Computed values

formula	symmetry	case	theory	remark	result
ZrWO5	I4mm	at 2.5 GPa	DFT (PBE)	-	computed E$_{gap}$ 1.37 eV
ZnBe$_3$O$_3$Se	Pm	-0.75% uniaxial strain along [100]	DFT (PBEsol)	doubtful	direction-averaged hole mass m$_h$ (harmonic mean) 0.423 m0